{"compound": "trigonal Cr4VTe8", "space_group": "P-3m1", "system": "Br-for-Te substitution (4-fold site), sublattice concentration 1/16", "method": "PBEsol", "density of electronic states g(E) within roughly 0.4 eV on either side of the Fermi level [states/eV per atom]": 0.567, "degree of spin polarisation around EF [%]": 64.91, "total spin moment per cell [μ_B]": 26.4, "maximum spin magnetic moment on a single atom [μ_B]": 3.078}
{"compound": "tetragonal Cr2B", "space_group": "I4/mcm", "system": "C-for-B substitution, sublattice concentration 1/8", "method": "HSE06", "density of electronic states g(E) within roughly 0.4 eV on either side of the Fermi level [states/eV per atom]": 0.463}
{"compound": "triclinic In6AlPSb6", "space_group": "P1", "system": "Cd-for-In substitution (site 3 of 3), sublattice concentration 1/12", "method": "MS-B86bl", "remark": "doubtful: it includes the strain energy of another functional's geometry", "ΔE_sub [eV]": 0.54}
{"compound": "monoclinic InAlPSb", "space_group": "P21/m", "method": "PBEsol", "remark": "without LO-TO splitting", "top zone-centre optical mode [1/cm]": 372}
{"compound": "tetragonal Nb2In5", "space_group": "P4/mbm", "system": "(100) slab, film 5.0 angstroms in thickness", "method": "PBEsol", "electron work function [eV]": 4.46}
{"compound": "tetragonal MgSc2Zn", "space_group": "P4mm", "system": "neutral N interstitial, 32-atom supercell", "method": "r²SCAN", "density of electronic states g(E) within roughly 0.4 eV on either side of the Fermi level [states/eV per atom]": 0.830}
{"compound": "MgLaCuGa2", "space_group": "I-4m2", "system": "Cd substituting for Mg, 1 in 5", "method": "PBEsol", "density of electronic states g(E) within roughly 0.4 eV on either side of the Fermi level [states/eV per atom]": 0.507}
{"compound": "tetragonal Ca2ZnGa7", "space_group": "P-4m2", "system": "neutral C interstitial, 30-atom supercell", "method": "HISS", "density of electronic states g(E) within roughly 0.4 eV on either side of the Fermi level [states/eV per atom]": 0.187}
{"compound": "tetragonal ZrCo2P2", "space_group": "I4/mmm", "method": "PBEsol", "net magnetic moment μ [μB/atom]": 0.20}
{"compound": "L12 PdCu3", "space_group": "Pm-3m", "method": "HSEsol", "density of electronic states g(E) within roughly 0.4 eV on either side of the Fermi level [states/eV per atom]": 0.246}
{"compound": "In2GaAl3Sb6", "space_group": "P1", "system": "neutral Sb vacancy (site 3 of 3), 36-atom cell", "method": "HSE06", "computed max. energy gap near EF [eV]": 0.231, "computed energy separation between the highest filled and lowest empty states [eV]": 0.000}
{"compound": "trigonal KNaPH", "space_group": "P3m1", "method": "HSE06", "computed E_gap [eV]": 1.83}
{"compound": "orthorhombic Zr3S", "space_group": "Cmcm", "system": "(010) slab, film 15.0 angstroms in thickness", "method": "HSE06", "electron work function [eV]": 3.80}
{"compound": "monoclinic Ba4Ge2O", "space_group": "P21/m", "system": "Pb-for-Ge substitution (site 1 of 2), sublattice concentration 1/8", "method": "r²SCAN", "density of electronic states g(E) within roughly 0.4 eV on either side of the Fermi level [states/eV per atom]": 0.291}
{"compound": "trigonal Mg2SiO4", "space_group": "P-3m1", "system": "Pt-for-Si substitution, sublattice concentration 1/6", "method": "HSE06", "remark": "doubtful: a label or description may not fit the structure that was computed", "average nearest-neighbor distance at the 4-coordinate dopant site [Å]": 2.006}
{"compound": "CaHg", "system": "(110) film, about 10 Å thick, with Cd for the outermost Hg", "method": "PBEsol", "average nearest-neighbour interatomic distance [Å]": 3.174, "thickness excluding van der Waals radii [Å]": 8.134, "distance from a substituent to the closest unsubstituted atom of the slab [Å]": 3.201}
{"compound": "rhombohedral Fe6MnCo2", "space_group": "R-3", "method": "r²SCAN", "net magnetic moment μ [μB/atom]": 2.58}
{"compound": "monoclinic RbAlS2", "space_group": "C2", "method": "PBEsol", "a-axis lattice constant [Å]": 12.20, "lattice parameter b [Å]": 7.181, "lattice parameter c [Å]": 5.822}
{"compound": "MoPt2-type WPt2", "system": "(010) slab, film 3.9 angstroms in thickness", "method": "LDA", "density of electronic states g(E) within roughly 0.2 eV on either side of the Fermi level [states/eV per atom]": 1.218}
{"compound": "Y4CSe2", "space_group": "Cmmm", "method": "PBEsol", "density of electronic states g(E) within roughly 0.4 eV on either side of the Fermi level [states/eV per atom]": 0.585}
{"compound": "trigonal Pb2CdSe3", "space_group": "P-3m1", "method": "r²SCAN", "computed max. energy gap near EF [eV]": 0.740, "computed energy separation between the highest filled and lowest empty states [eV]": 0.740}
{"compound": "triclinic Cd2CuP2O8", "space_group": "P-1", "system": "(001) slab, film 13.0 angstroms in thickness", "method": "TM", "net magnetic moment μ [μB/atom]": 0.08}
{"compound": "AuAg4", "system": "(10-11) film, about 10 Å thick ({733} on the underlying cubic axes), with Cu for the outermost Ag", "method": "PBEsol", "computed E_gap [eV]": 0.00}
{"compound": "cubic Zr4Bi3", "space_group": "I-43d", "system": "Sb-for-Bi substitution, sublattice concentration 1/12", "method": "LDA", "density of electronic states g(E) within roughly 0.4 eV on either side of the Fermi level [states/eV per atom]": 0.818}
{"compound": "Mn4FePtNi4", "system": "thin film exposing the (110) face, thickness t ≈ 9 Å (ordered-cell indices), Cr substitution at the outermost Mn sites", "method": "HISS", "computed E_gap [eV]": 0.00}
{"compound": "monoclinic H2Al2TeSeO10", "space_group": "C2", "method": "HSE06", "enthalpy of formation [eV per atom]": -1.52}
{"compound": "RuCoNiAl", "system": "(100) film, about 7 Å thick, with Pt for the outermost Al", "method": "HSE06", "computed E_gap [eV]": 0.00}
{"compound": "tetragonal ReGaSi", "space_group": "P4/nmm", "system": "(110) slab, film 9.0 angstroms in thickness", "method": "r²SCAN", "electron work function [eV]": 4.38}
{"compound": "triclinic LiMoS2", "space_group": "P-1", "system": "N-for-S substitution (site 3 of 4), sublattice concentration 1/24", "method": "r²SCAN", "total spin moment per cell [μ_B]": 1, "maximum spin magnetic moment on a single atom [μ_B]": 0.832}
{"compound": "Hf2Zr2S7Se", "space_group": "P3m1", "system": "Br substituting for S (site 1 of 7), 1 in 28", "method": "DD-RSH-CAM", "computed energy separation between the highest filled and lowest empty states [eV]": 0.000}
{"compound": "AcOH", "space_group": "R-3m", "system": "(10-10) surface, 6.0 Å film", "method": "HISS", "valence band maximum below the vacuum level [eV]": 4.63}
{"compound": "tetragonal Sr2IrPt3Al4", "space_group": "P-4m2", "system": "neutral interstitial Ir, 30-atom supercell", "method": "r2SCAN+SOC", "remark": "doubtful: a label or description may not fit the structure that was computed", "density of electronic states g(E) within roughly 0.4 eV on either side of the Fermi level [states/eV per atom]": 0.395}